First-principles data

## Ba2HgPSb in P21/m
TASK results
hole mass (harmonic mean over directions): 0.201 m_e

## germanium phosphide in R-3m, freestanding sheet, layer number N = 1
rVV10 results
formation energy: 0.08 eV per atom

## Cd5PbS6 in C2/m
PET-OMat-S (machine-learned potential) results
bulk modulus: 61 GPa

## Sr3Ag2 in R-3, neutral Ag vacancy (V_Ag), 30-atom host supercell
r2SCAN+SOC results
density of states within about 0.4 eV of the Fermi level: 0.744 states/eV per atom

## Rb2Mn3Se4 in Ibam, neutral Rb interstitial, 36-atom cell
r2SCAN+rVV10 results
remark: not the ground state
calculated widest gap near the Fermi level: 0.912 eV
calculated gap between filled and empty levels: 0.175 eV

## TiAu in P4/mmm
HLE17 results
density of states within about 0.4 eV of the Fermi level: 1.386 states/eV per atom

## Au5Ag4Zn4 in I4/m, (110) facet, film 21.3 angstroms in thickness
r2SCAN results
mean distance to the nearest neighbour: 2.673 Å
distance between the film's outermost nuclei: 20.82 Å
shortest distance between two atoms: 2.603 Å

## Mg3ZnIn in C2/m, neutral Mg vacancy (V_Mg) (next to 3 In, 7 Mg and 3 Zn), pure-element reservoirs, 30-atom supercell
PET-MAD-S 1.6 (machine-learned potential) results
formation energy: 0.91 eV

## Ag2Ga2Te3Se in Fmm2
PET-MAD-S 1.6 (machine-learned potential) results
bulk modulus: 47 GPa

## ZrAgCu in P-6m2, Nb-for-Zr substitution (Nb_Zr), 1 in every 12 substituted
PBEsol results
density of states within about 0.4 eV of the Fermi level: 0.607 states/eV per atom

## V8Pd in I4/mmm
HSE06 results
volume: 13.2 Å³ per atom

## Ba2OFAt in C2/m, La-for-Ba substitution (La_Ba) (5-fold site), 1 in every 12 substituted
HSE06 results
remark: doubtful: it includes the strain energy of another functional's geometry
substitution energy: 0.05 eV

## BeZnGe2As4 in C2
HSE06 results
calculated band gap: 1.40 eV

## Hf2NbTe6 in C2/m
rVV10 results
formation energy: -0.59 eV per atom

## NbFe2 in Fd-3m, neutral Nb vacancy, 24-atom cell, Fe-rich
TPSS results
remark: doubtful: it includes the strain energy of another functional's geometry
formation energy: 3.07 eV

## La2CoSi in R3m, Ca-for-La substitution (Ca_La) (site 1 of 2), 1 in every 14 substituted
PBEsol results
lattice constant a: 4.034 Å
lattice constant c: 22.61 Å
mean distance from the doped site to its 6 nearest neighbours: 3.035 Å
change in volume per atom: -0.393 %

## YAu4Sn in P4/mmm, (101) facet, film 13.5 angstroms in thickness
r2SCAN results
surface energy: 1.02 J/m²

## Ni3Sn2 in C2/m
r2SCAN-L results
density of states within about 0.4 eV of the Fermi level: 0.559 states/eV per atom

## Sc3CoIn2 in P4/mmm
HISS results
density of states within about 0.4 eV of the Fermi level: 0.267 states/eV per atom
spin polarisation near the Fermi level: 14.01 %
largest spin moment on one atom: 1.813 μB

## ordered In0.25Al0.75Sb in R3m, (11-20) facet, film 6.6 angstroms in thickness
HSE06 results
mean distance to the nearest neighbour: 2.681 Å
distance between the film's outermost nuclei: 5.226 Å
shortest distance between two atoms: 2.643 Å

## double perovskite strontium yttrium tantalate, (010) facet, film 5.9 angstroms in thickness
HISS+SOC results
remark: doubtful: it includes the strain energy of another functional's geometry
surface energy: 1.19 J/m²

## InB4Sb5 in Cm, Al-for-B substitution (Al_B) (site 2 of 2), 1 in every 12 substituted
HSE06 results
density of states within about 0.4 eV of the Fermi level: 0.040 states/eV per atom

## C15 TaCo2, Ti-for-Co substitution (Ti_Co), x_Ti = 25%
OFR2 results
density of states within about 0.4 eV of the Fermi level: 1.084 states/eV per atom
spin polarisation near the Fermi level: -2.61 %
net spin moment of the cell: 0.800 μB
largest spin moment on one atom: 0.145 μB

## CaMg5Pt6 in Cmmm, Pb-for-Mg substitution (Pb_Mg) (site 2 of 3), 1 in every 15 substituted
PBEsol results
density of states within about 0.4 eV of the Fermi level: 0.247 states/eV per atom

## ordered In0.125Ga0.875Sb in Fmm2
WC results
remark: doubtful: it includes the strain energy of another functional's geometry
formation energy: -0.11 eV per atom

## Ti in R-3m
optB86b-vdW results
density of states within about 0.2 eV of the Fermi level: 1.282 states/eV per atom
mean Fermi velocity: 2.661 10⁵ m/s

## HfTiAuN in Cmcm, (001) surface, 8.6 Å film
PBEsol results
density of states within about 0.2 eV of the Fermi level: 0.530 states/eV per atom

## Pd2Ge in P31m
MS-B86bl results
density of states within about 0.4 eV of the Fermi level: 0.244 states/eV per atom

## K5AuCl4 in C2/m
PBEsol results
formation energy: -1.60 eV per atom

## CaLaCo4 in F-43m, neutral La vacancy (V_La), pure-element reservoirs, 24-atom supercell
r2SCAN+rVV10 results
formation energy: 1.17 eV

## PdPbF6 in R-3m, Ni-for-Pd substitution (Ni_Pd), 1 in every 4 substituted
r2SCAN50 results
calculated widest gap near the Fermi level: 6.007 eV
calculated gap between filled and empty levels: 6.007 eV

## Au2Cu3Al2 in C2/m, (001) facet, film 18.9 angstroms in thickness
SCAN+rVV10 results
remark: doubtful: it includes the strain energy of another functional's geometry
surface energy: 1.57 J/m²